DFT results

At the HSE level, the point defect Nb<sub>Al</sub> in alpha-Al<sub>2</sub>O<sub>3</sub> [R-3c] (charge -1, spin 3/2, about C3 symmetry, nucleus: Al with 6 O at 1.81 to 1.98 Å, 3.55 Å from the atom with the most spin, mean of 3 alike) (remark: the isotropic part lacks core polarization) shows a smallest-magnitude principal value of the ²⁷Al hyperfine tensor of 5.94 MHz, an intermediate-magnitude principal value of the ²⁷Al hyperfine tensor of 6.05 MHz and a largest-magnitude principal value of the ²⁷Al hyperfine tensor of 7.70 MHz.
At the HSE level, the Al<sub>Ga</sub>–B<sub>Ga</sub> center in wurtzite GaN [P6<sub>3</sub>mc] (charge +1, spin 1/2, about Cs symmetry, nucleus: Al with 4 N at 1.88 to 1.89 Å, part of the defect, 1.89 Å from the atom with the most spin) (remark: the isotropic part lacks core polarization) shows a smallest-magnitude principal value of the ²⁷Al hyperfine tensor of -26.4 MHz, an intermediate-magnitude principal value of the ²⁷Al hyperfine tensor of -29.4 MHz and a largest-magnitude principal value of the ²⁷Al hyperfine tensor of -30.2 MHz.